Pd2Pt4Au3(001) surface (No. 12), slab: large; r²SCAN; adsorption energy of O by r2SCAN 2.57 eV; adsorption energy of OOH by r2SCAN 4.12 eV; adsorption energy of O less that of OOH by r2SCAN -1.56 eV
Ni3IrPt2 (C2/m), (001) surface, slab: large; r²SCAN; adsorption energy of O by r2SCAN 0.87 eV
Ni3RhPt2(11-2) surface (No. 12), slab: large; r²SCAN; adsorption energy of O by r2SCAN 0.43 eV
iron monoboride(010) surface (No. 63), slab: large; r²SCAN; adsorption energy of O by r2SCAN -0.40 eV
Ni2AsTe2 (P63/mmc), (0001) surface, slab: large; r²SCAN; adsorption energy of O by r2SCAN 2.24 eV; adsorption energy of OH by r2SCAN 1.31 eV; adsorption energy of O less that of OH by r2SCAN 0.93 eV
Ag2Ta6N5(0001) surface (No. 164), slab: large; r²SCAN; adsorption energy of O by r2SCAN 1.47 eV
CoNi2N(010) surface (No. 65), slab: large; r²SCAN; adsorption energy of O by r2SCAN 1.38 eV
Ti4NiAg4(001) surface (No. 139), slab: large; r²SCAN; adsorption energy of O by r2SCAN -0.15 eV
CsTa3Si6N12(0001) surface (No. 189), slab: large; r²SCAN; adsorption energy of O by r2SCAN 1.76 eV
NiCu2AgAuAl2(001) surface (No. 129), slab: large; r²SCAN; adsorption energy of O by r2SCAN 1.64 eV
L10 NiPt(101) surface (No. 123), slab: large; r²SCAN; adsorption energy of O by r2SCAN 0.63 eV
Pd3Au7 (No. 12); r²SCAN; adsorption energy of O by r2SCAN 2.06 eV; adsorption energy of OOH by r2SCAN 3.99 eV; adsorption energy of O less that of OOH by r2SCAN -1.93 eV
Ba2Pd3PtTl2In2(11-2) surface (No. 6); r²SCAN; adsorption energy of O by r2SCAN 0.10 eV; adsorption energy of CO by r2SCAN -1.45 eV; adsorption energy of O less that of CO by r2SCAN 1.55 eV
Co2Zn (P21/m), (11-1) surface, slab: large; r²SCAN; adsorption energy of O by r2SCAN -0.27 eV
tetragonal diiron boride(211) surface (No. 140), slab: large; r²SCAN; adsorption energy of O by r2SCAN -0.74 eV
Mn2Os3Si(010) surface (No. 63); r²SCAN; adsorption energy of O by r2SCAN -0.40 eV; adsorption energy of N by r2SCAN -1.07 eV; adsorption energy of N less that of O by r2SCAN -0.67 eV
PdPt2Au2 (Pmmn), (001) surface, slab: large; r²SCAN; adsorption energy of O by r2SCAN 2.46 eV; adsorption energy of OOH by r2SCAN 4.29 eV; adsorption energy of O less that of OOH by r2SCAN -1.82 eV
eta2-CuAl (No. 12); r²SCAN (remark: −1.47 eV and −2.00 eV on other faces); adsorption energy of O by r2SCAN -1.88 eV
Co5ZnGeSi(001) surface (No. 59), slab: large; r²SCAN; adsorption energy of O by r2SCAN 0.10 eV
molybdenum iron boride(201) surface (No. 127); r²SCAN; adsorption energy of O by r2SCAN -1.27 eV; adsorption energy of C by r2SCAN 1.66 eV; adsorption energy of C less that of O by r2SCAN 2.93 eV
PdAg2Se(110) surface (No. 63), slab: large; r²SCAN; adsorption energy of O by r2SCAN 2.30 eV; adsorption energy of OOH by r2SCAN 3.67 eV; adsorption energy of O less that of OOH by r2SCAN -1.37 eV
pyrite-type palladium diantimonide(100) surface, slab: large; r²SCAN; adsorption energy of O by r2SCAN 1.02 eV; adsorption energy of CO by r2SCAN -0.44 eV; adsorption energy of O less that of CO by r2SCAN 1.45 eV